Simulation summary

DD-PBE0 on HSE06 geometries gives selenium on a lattice site paired with gold on a lattice site (Se_{Si}–Au_{Si}) in c-elemental silicon (charge +1, spin 1, about C3v symmetry, nucleus: Si with 4 Si at 2.35 to 2.36 Å, 7.71 Å from the atom with the most spin, mean of 6 alike) (remark: the ground state is unsure; the isotropic part lacks core polarization) an isotropic ²⁹Si hyperfine parameter A_iso of -3.43 MHz and a silicon-29 dipolar hyperfine coupling constant (A∥ − A_iso)/2 of -1.11 MHz. DFT-PBEsol gives Co substituting for Si at the coincidence interface of tetragonal MoSi₂(110) with β-Si₃N₄(0001) (one solute atom per 0.53 nm², matched at 3:1 surface cells, rotated by 29.9°, Si3N4 strained by 3.1% and 2.8%) (remark: the same calculation in r2SCAN missed its lab check; an idealized interface, with no sites tried inside the Si3N4; the fracture surfaces are metastable) a Rice-Wang strengthening energy per solute atom (positive = strengthening, negative = embrittling), solute remaining on the MoSi₂ surface of -0.39 eV. DFT-PBEsol predicts that randomly placed Ge atoms on Ta sites in Ta in Im-3m (3.0 per 100 lattice sites) has a typical dNN(Ge–Ge) of 4.76 Å, a typical separation of Ge from its nearest Ta neighbour of 2.80 Å and a typical dNN(Ta–Ta) of 2.81 Å. LAK on r²SCAN geometries predicts that a Zn atom (bonded to 4 O; to 3 O without the defect; 2.56 Å from the defect) at interstitial H (charge -1; as a hydroxyl; nearest metals Zn at 2.6 Å, Zn at 2.6 Å, Zn at 2.6 Å, Ga at 2.7 Å and Zn at 2.7 Å) in non-crystalline In–Ga–Zn oxide with [In]:[Ga]:[Zn] = 1:3:6 (remark: such values missed their lab check; a learned potential made the glass; metals trap two of the electrons, and in HSE06 such forms are almost never as stable as charge +1; includes a lasting rearrangement of the glass) has a ⁶⁷Zn C_Q of 18.8 MHz. DFT-r2SCAN gives Cu substituting for W at the (114)[1-10] symmetric tilt grain boundary in C11b WSi2 (substituting on the most compressed W site, one solute atom per 0.82 nm²) (remark: not checked against measurements) an impurity segregation energy with respect to a substitutional lattice site in bulk WSi₂ (negative if bound) of -0.13 eV. harmonic transition-state theory on optB88-vdW//rev-vdW-DF2 gives the AlH–H bond-breaking step AlH₂* → AlH* + H* on Al-terminated D023-ZrAl₃(110) (remark: the same calculation in rev-vdW-DF2 missed its lab check on barriers) a log10 kf(200 °C) in s⁻¹ of 10.9, a log10 kf(300 °C) in s⁻¹ of 11.4, a log10 kf(400 °C) in s⁻¹ of 11.7 and a log10 of the reverse rate constant in s⁻¹ at 300 °C, per site at unit coverages of 11.6. HSE06 ΔSCF on r²SCAN+rVV10 geometries gives a Br atom (in Br3Ti; bonded to Ti; accepting an H bond from O) of the adsorbed product of the step O-H* + TiBr4 → O-TiBr3* + HBr on hydroxylated anatase TiO₂(001) at a terminal OH coverage of 4.7 nm⁻² (coverage 0.78 per nm²) (remark: not checked against measurements; the real surface's full reconstruction is left out; the product may have lower forms) a Br 3d5/2 XPS chemical shift referenced to the Br atom bonded to Ti in the free TiBr₄ molecule of -1.42 eV. LDA on r²SCAN+rVV10 geometries predicts that a short-circuited Mo(110)/ZrO₂(001)/Mo(110) capacitor with a polar Pca2_1 film (8 cation planes thick, bcc Mo strained to fit the film, abrupt single-domain model, polarization counted from cubic fluorite, with 1/2 O added for each outermost cation at its top interface) (remark: not checked against measurements) has a difference in average electron barrier height of the two interfaces (polarization up minus down) of 0.03 eV and an up-polarity energy with respect to down polarity of -0.14 J m-2. ωB97X-D3(BJ) predicts that the transition state of the gas-phase protolysis Ir(CH2CHCHCH2)Cp + N2H4 → Ir(CH2CHCHCH2)(NH2NH) + CpH (singlet path) has a r_Ir–C (breaking bond) of 2.37 Å, an order of the breaking iridium-carbon bond from Mayer analysis of 0.84, a r_H–N (breaking bond) of 1.30 Å, an order of the breaking hydrogen-nitrogen bond from Mayer analysis of 0.37, a length of the forming Ir–N bond of 2.08 Å and a MBO of the forming Ir–N bond of 0.95. TASK gives an O vacancy with 2 N in place of 2 O beside it near the interface of amorphous HfO2 on amorphous SiO2 (1.2 Å into the amorphous HfO2 from interface 1) (remark: one site in one model; a nearby site is lower; a lower state of another sort isn't counted; the same calculation in HSE06 missed its lab check) an ε(0/-1) − E_VBM, a-HfO₂ of 3.83 eV. r²SCAN+rVV10 predicts that initially bare Ru(10-10), after adsorbing 8.7 I per nm² (0.92 nm² cell) (remark: from a provisional projection; its electronic state is in doubt; r2SCAN+rVV10's magnetism here may be an artefact) has a mean ICOHP of the intact Ru–Ru back bonds before modification, for surface Ru bonded to 1 I of the added atoms of -1.59 eV and a ⟨ICOHP⟩ of intact Ru–Ru backbonds, after modification, surface Ru with 1 added I of -1.54 eV. DFT-r2SCAN predicts that an O atom (bonded to 2 In and 1 Zn at 1.96 to 2.12 Å) in indium zinc oxide (amorphous, 5 In per 1 Zn) (defect-free, quenched sample 7) (remark: such values missed their lab check; a learned potential made the glass) has a ¹⁷O quadrupolar coupling constant C_Q of 2.76 MHz and an EFG asymmetry parameter η of 0.73. DFT-r2SCAN predicts that Au migration by the vacancy mechanism in ZrSi2 in Cmcm (on Zr's site, paired with a vacancy of Zr, axes c < a < b) has a Bader charge on Au in the most stable configuration of -0.96 e, a magnetic moment of Au in the lowest-energy state of 0 Bohr magnetons, a ground-state relaxation volume of -4.0 Å^3 and a shortest Au–Si interatomic distance in the most stable configuration of 2.41 Å. ωB97M-V/SMD//B3LYP-D4 gives the second transition state in the aqueous cleavage of the Si-H bond of Si(SiH3)2(OH)-H (a cluster model of silicon) by water (helped by H3PO4) (3 further explicit waters, etchant at 1 mol/L, associative path; at this point: H transfer) a Wiberg bond index (WBI) for the Si-H bond to the departing group of 0.74, an IAO partial charge of the central Si of 0.80 e and a q_IAO(leaving H) of -0.29 e. DFT-PBEsol gives wurtzite ZnS with Mg on 25% of the cation sites (stress-free, one quasi-random Zn36Mg12S48 cell) (remark: not checked against measurements) a low-frequency dielectric constant for E ⊥ c, clamped cell of 8.18, a c-axis static dielectric constant, strain-clamped of 8.72, an electronic dielectric constant in the basal plane of 5.47 and an ion-clamped dielectric constant parallel to c of 5.58. DFT-HSE06 predicts that O on As's site next to interstitial H in zinc-blende GaAs in F-43m (net spin 0 μB at charge +2 and 1 μB at charge +1) (remark: one charge is never the lowest (negative U); such energies were too low in their lab check) has an Eem for electron capture at q = +2 (vertical, if radiative) of 0.25 eV, a vertical photoionization energy for electron emission from charge state +1 of 1.34 eV and a vertical hole photoionization energy of the defect in charge state +2 of 1.10 eV. rev-vdW-DF2 predicts that the reaction Ir(EtCp)(chd)* → Ir(cyclo[CH2CHCHCHCHCH])(EtCp)* + H* on Ir(111) precovered with 5.0 O per nm² (1.61 nm² cell, chd: 1,3-cyclohexadiene) (remark: this method missed its lab check on clean surfaces' barriers; any barrier to entering the layer is left out) has an apparent activation barrier, referenced to the gas-phase reactant of -0.81 eV. PBEsol on HSE06 geometries predicts that a Si vacancy (charge +1; spin moment 1 μB; 7.6 Å into the Si from the interface; nearest its centre are Si at 2.0 Å, Si at 2.1 Å and Si at 2.5 Å) in a stack of SiO₂ on Si(001) with 1.5% biaxial tension (remark: atoms' shifts narrowly missed their lab check; one small model of the interface) has a defect-induced Si 2p core-level binding-energy shift without final-state effects, for an individual atom 4.4 Å from the defect centre of 0.26 eV. HSE06-D3(BJ)//r²SCAN+rVV10 gives the reaction O-H* + BBr3 → O-BBr2* + HBr (first ligand exchange) on hydroxylated monoclinic HfO₂(1̄11), with 2.3 terminal OH and 2.3 bridging OH per nm² (1.31 nm² cell) (remark: not checked against measurements) a final-state energy with the by-product desorbed, referenced to the isolated reactants of -1.12 eV and a reaction energy from separated reactants to separated products at the most favorable site found of -2.74 eV. PBE0-D3(BJ)//ωB97X-D3(BJ) gives the gas-phase dissociation Y(NH2)(NEtMe)2 → Y(NH2)(NEtMe) + NEtMe (remark: not checked against measurements) a BDE at 0 K of 3.38 eV. RPBE gives an isolated Ir adatom at the B-type step (triangular microfacet) on Hf(0001) (remark: the adatom is metastable, as it's lower once it enters or rearranges the surface) an energy at the lower step edge relative to the terrace of -0.509 eV. HSE06+D3(BJ)//r²SCAN+rVV10 gives a 4-atom Mo cluster on bare hexagonal La2O3(0001) (lowest form found, unreacted with the surface) (remark: the same calculation in r2SCAN+rVV10 missed its lab check; a much lower form may have been missed; the flat form isn't level) an average adatom–adatom binding energy per atom of the cluster, isolated-adatom reference (positive = attractive) of 2.05 eV, a cohesive energy per atom of the adsorbed cluster, including its bonding to the surface, vs. free atoms (positive = bound) of 3.14 eV and an energy required to break up into separate 2- and 2-atom clusters on the surface of 2.82 eV. DFT-r2SCAN gives an O atom (bonded to 3 In and 1 Ga; 3.91 Å from the defect) at an O vacancy with one H 2.7 Å away (charge -1; as H on metal; the missing O was bonded to 1 In, 1 Ga and 1 Zn; the metals nearest to the vacant site are In at 1.3 Å, Ga at 1.6 Å, Zn at 2.7 Å, In at 3.1 Å and Ga at 3.4 Å) in amorphous InGaZnO₄ generated with a cooling rate of 270 K/ps (remark: not checked against measurements; a learned potential made the glass; metals trap two of the electrons, and in HSE06 such forms are almost never as stable as charge +1; without the cell's charged background, about 0.2 eV higher per unit of positive charge; with the core hole its sign may differ) an O 1s XPS binding energy shift (initial-state approximation) referenced to the mean of all O sites in the defect-free film of 0.01 eV and an O 1s binding energy shift without final-state effects, relative to the same atom in the absence of the defect of 0.11 eV. HSE06-D3(BJ) on r²SCAN+rVV10 geometries predicts that one Br atom on free-standing graphene with a divacancy (remark: r2SCAN+rVV10 missed the one such barrier measured; bonds of the sheet break open; partly strain, at r2SCAN+rVV10's lattice constant) has a relative energy ΔE at the permeation TS (vs. free atom) of 0.80 eV, an energy relative to ½ Br₂ at the transition state for passing through of 1.95 eV and a saddle-point energy for passage through the sheet, relative to the pristine-sheet adatom of 1.38 eV. binary-encounter-Bethe (BEB) theory on G0W0 levels//ωB97X-D3(BJ) gives gaseous YCp (name: (cyclopentadienyl)yttrium) (remark: not checked against measurements; a ground state's spin is unsure) a maximum total electron ionization cross section σ_max of 18.6 Å² and an electron impact energy at maximum σ_ion of 60 eV. r²SCAN+rVV10 gives the removal of one surface atom as CBr2(g) on diamond(100)-(2×1), with one H on each dimer atom, after replacing 15.8 H per nm² by Br (1.01 nm² cell) (remark: not checked against measurements; a rebuilt layer, which a real surface needn't reach; an upper bound; its electronic state is in doubt) a removal energy of the most easily removed site found, with surface species providing any ligands of 5.33 eV. DFT-r2SCAN gives GaN (space group P63mc) doped with 1.2×10²¹ cm⁻³ Hf (2.78% of the Ga sublattice) (periodic array of neutral dopants, at the undoped r2SCAN lattice, no spin-orbit coupling) (remark: not checked against measurements) an average energy above the valence band maximum of the Hf d level in the conduction band of 4.61 eV, a lower edge of the resonant Hf d level in the CB with respect to the VBM of 4.37 eV, a high-energy edge of the hafnium d level in the conduction band, measured from the top of the valence band of 5.04 eV, a proportion of states occupied in the conduction-band Hf d level of 0.0 % and a projection of the conduction-band Hf d level onto the Hf atom of 46 %. r²SCAN+rVV10 gives a neutral Si atom on C's site in H-terminated C(001)-2×1 diamond (1.01 nm² cell) (remark: this method missed its lab check) a segregation energy from layer 9 to the surface layer, negative if favorable of -3.16 eV, a segregation energy from layer 9 to layer 2, negative if favorable of -2.08 eV, a ΔE(9→3) between dimer rows, negative when favorable of -1.89 eV, an E_seg, 9th → 3rd layer, under a dimer row (negative if favorable) of 0.23 eV, an E_seg(9→4), inter-row site, negative = favourable of -1.07 eV and a ΔE_seg (L9 → L4, sub-dimer-row site), <0 favourable of 0.79 eV. r²SCAN molecular dynamics gives one impact of a neutral 25 eV Ar atom on clean Ge(100) (p(2×2), buckled dimers) (incident along the normal, on a line that passes 1.00 Å from Ge 1.6 Å below the top and 1.57 Å from Ge 3.0 Å below the top, slab at 0 K, depths below the host's highest atom, negative above it) (remark: one trajectory, not a mean) an instantaneous slab kinetic energy (t = 41.8 fs) of 7.00 eV, an instantaneous slab kinetic energy (t = 82.2 fs) of 8.44 eV, an instantaneous slab kinetic energy (t = 165.6 fs) of 5.58 eV, an instantaneous slab kinetic energy (t = 228.6 fs) of 4.77 eV, an instantaneous slab kinetic energy (t = 300.6 fs) of 6.00 eV and an instantaneous slab kinetic energy (t = 342.6 fs) of 6.72 eV. optB86b-vdW on r²SCAN geometries predicts that substitutional zinc on the tungsten site (Zn_{W}) in hexagonal WC (tungsten monocarbide) in P6̄m2, #187 (rich limits set by the pure elements or spontaneous vacancies, ignoring other compounds) (remark: not checked against measurements) has a Zn impurity formation energy in the W-rich limit, referenced to bulk Zn of 4.79 eV and a Zn impurity formation energy in the C-rich limit, referenced to bulk Zn of 4.30 eV. DD-PBE0 on r²SCAN geometries predicts that an Ru atom dissolved interstitially in amorphous ZrSiO₄ (charge +3, Fermi level at mid-gap, mean over cells' lowest sites) (remark: not checked against measurements; a learned potential made the glass) has an E_sol (ref. free Ru atom) of -3.09 eV. r²SCAN with HSE06 band edges predicts that tungsten at an interstitial site (Wᵢ) in tetragonal ordered In₀.₅Al₀.₅P in P4̄m2, #115 (remark: a lower state may be missing) has a ZPL (h⁺ capture at q = 0) of 1.24 eV, a relaxation energy for hole capture in charge state 0 of 0.17 eV, an average phonon energy ⟨ħω⟩ for hole trapping at a defect of charge 0 of 29 meV, a HR factor S, lower limit (h⁺ capture, charge state 0) of 6.0, a classical barrier ΔEb for non-radiative hole capture in the 0 charge state of 1.65 eV and a photoluminescence linewidth at 300 K for recombination of a valence-band hole with the defect in charge state 0 of 0.23 eV.